Simulation summary

Calculations on a neutral vacancy on the Si sublattice in tetragonal CaGa₂SiN₄ [I-42m] (32-atom host supercell) with HSE06 yield a theoretical widest gap near the Fermi level of 1.258 eV, a theoretical gap between filled and empty levels of 1.258 eV, a net spin moment of the cell of 4 μB and a largest spin moment on one atom of 0.713 μB.
With r2SCAN+D3(BJ), we obtain for cubic Cu₇BiO₁₂ [Im-3] a density of states within about 0.4 eV of the Fermi level of 0.366 states/eV per atom.
Calculations on a neutral vacancy on the Mg sublattice in tetragonal MgAg₂SiS₄ [I-42m] (32-atom supercell, referenced to the pure elements) with r2SCAN yield a formation energy of 4.61 eV.
Calculations on tetragonal Fe₃Co [P4/nmm] with r2SCAN+rVV10 yield a density of states within about 0.4 eV of the Fermi level of 0.409 states/eV per atom, a spin polarisation near the Fermi level of -35.88 % and a largest spin moment on one atom of 2.929 μB.
With r2SCAN+rVV10, we obtain for a neutral C interstitial in HfFeB4 [Cmmm] (24-atom cell, from the pure elements) a formation energy of 5.09 eV.
With PBEsol+DMFT, we obtain for monoclinic W₂VSe₆ [Cm] a largest lasting moment of a d shell in the paramagnet of 0.436 μB, a largest instantaneous moment of a d shell of 1.860 μB and a mass enhancement of the quasiparticles of 1.292.
With r2SCAN, we obtain for tetragonal BaLaSb [I4/mmm] a density of states within about 0.4 eV of the Fermi level of 1.054 states/eV per atom, a shear modulus (Hill average) of 16.61 GPa, a Young's modulus (Hill average) of 42.91 GPa, an elastic constant C11 of 56.92 GPa, an elastic constant C12 of 17.30 GPa and an elastic constant C13 of 24.57 GPa.
With PBEsol, we obtain for Y3AsP2O12 [C222] (remark: doubtful) a hole mass (harmonic mean over directions) of 4.236 m_e.
With LDA, we obtain for a neutral Te-on-Cd antisite defect in rhombohedral ordered Cd₀.₂₅Hg₀.₇₅Se₀.₇₅Te₀.₂₅ [R3m] (32-atom host supercell) (remark: doubtful) a net spin moment of the cell of 0.236 μB and a largest spin moment on one atom of 0.111 μB.
Calculations on a (001) film of MoCo2 (about 8 Å thick ({0001} on the underlying hexagonal axes), with Ni for the outermost Co) with r2SCAN yield a density of states within about 0.2 eV of the Fermi level of 1.081 states/eV per atom, a spin polarisation near the Fermi level of -14.31 % and a largest spin moment on one atom of 1.099 μB.
Calculations on Ga2Si2O7 [C2/m] with r2SCAN yield a formation energy of -2.57 eV/atom.
With HSE06, we obtain for the (1 0 0) face of tetragonal NbRuNiAl [I-4m2] (film thickness 8.0 Å) (remark: doubtful: it includes the strain energy of another functional's geometry) a surface energy of 2.58 J/m2.
With r2SCAN+rVV10, we obtain for Zn substituting for V in tetragonal LaVO4 [I41/amd] (1 in 6) a net spin moment of the cell of 3 μB and a largest spin moment on one atom of 0.577 μB.
With r2SCAN, we obtain for Al substituting for Ni (13-fold site) in Fe3Co4Pt3Ni2 [Pm] (1 in 6) a substitution energy of -1.18 eV.
With r2SCAN+D3(BJ), we obtain for the (1 0 0) face of tetragonal Ti₄Nb₄Rh [I4/mmm] (film thickness 9.6 Å) a density of states within about 0.2 eV of the Fermi level of 1.089 states/eV per atom.
Calculations on the (1 1 0) face of tetragonal ordered Hf₀.₅Ti₀.₅Ag [P4mm] (film thickness 7.1 Å) with HSE06 yield a theoretical band gap of 0.00 eV.
With r2SCAN+D4, we obtain for rhombohedral ordered Cd₀.₆Zn₀.₄S₀.₂Se₀.₈ [R3m] a volume of 25.3 Å³/atom.
Calculations on Zn substituting for Sc in rock-salt ScSe [Fm-3m] (1 in 16) with vdW-DF-cx (remark: doubtful: it includes the strain energy of another functional's geometry) yield a substitution energy of 2.34 eV.
With r2SCAN, we obtain for the (0 0 1) face of tetragonal vanadium(II) oxide [P4/nmm] (film thickness 13.4 Å) (remark: doubtful) a magnetic moment of 0.53 μB/atom.
With r2SCAN, we obtain for P substituting for N in antiperovskite Sc3InN [Pm-3m] (1 in 8) a density of states within about 0.4 eV of the Fermi level of 0.471 states/eV per atom.
With PBEsol, we obtain for orthorhombic ordered SrMn₂Si₁.₅Ge₀.₅ [Amm2] a formation energy of -0.34 eV/atom.
Calculations on the (10-10) face of hexagonal FeCoSi [P-62m] (film thickness 15.2 Å) with HSE06 yield a density of states within about 0.2 eV of the Fermi level of 0.164 states/eV per atom, a spin polarisation near the Fermi level of 53.19 % and a largest spin moment on one atom of 3.135 μB.
Calculations on the (1 1 0) face of tetragonal NiCuZnAl [P4mm] (film thickness 8.2 Å) with r2SCAN-L yield a work function of 4.68 eV.
With PBEsol, we obtain for the (11-20) face of trigonal CsCdTlCl₆ [P312] (film thickness 10.2 Å) a surface energy of 0.15 J/m2.
With r2SCAN, we obtain for a neutral vacancy on the O sublattice (3-fold site) in monoclinic aluminum(III) oxide [Cm] (30-atom host supercell) a mean outward shift of the defect site's first shell of neighbours of -0.108 Å and a largest shift of a host atom of 0.115 Å.
With r2SCAN+rVV10, we obtain for Bi substituting for Pt in rhombohedral platinum(IV) selenide [R-3m] (1 out of 8) a theoretical gap between filled and empty levels of 0.000 eV.
With HSE06, we obtain for CdHg2S3 [Imm2] a theoretical band gap of 0.91 eV.
Calculations on the (0 0 1) face of orthorhombic Rh₂Si [Pnma] (film thickness 11.1 Å) with SCAN+rVV10 yield a density of states within about 0.2 eV of the Fermi level of 0.710 states/eV per atom.
With r2SCAN, we obtain for tetragonal SrMg₂Rh₂ [P4/mbm] a density of states within about 0.4 eV of the Fermi level of 0.449 states/eV per atom.
Calculations on a (10-10)-cut slab of Nb₂RuAl₃ (roughly 13 angstroms thick, using the ordered phase's crystallographic axes) with HSE06 yield a work function of 4.09 eV.
Calculations on the (100) surface of MnAu3 [I4/mmm] (4.0 Å film) with r2SCAN yield a density of states within about 0.2 eV of the Fermi level of 0.346 states/eV per atom, a spin polarisation near the Fermi level of -1.90 % and a largest spin moment on one atom of 4.520 μB.
Calculations on neutral He at an interstitial site in hexagonal Ni₆CuGe [P-6m2] (24-atom host supercell) with N12 yield a density of states within about 0.4 eV of the Fermi level of 1.206 states/eV per atom, a spin polarisation near the Fermi level of -13.96 %, a net spin moment of the cell of 2.508 μB and a largest spin moment on one atom of 0.166 μB.